Calculated properties

Task: estimate the DFT (r2SCAN) result for Eu(BH4)3 (Fm-3c).
Answer: magnitude of the H quadrupole coupling constant 0.121 MHz and highest-frequency H NQR line 0.096 MHz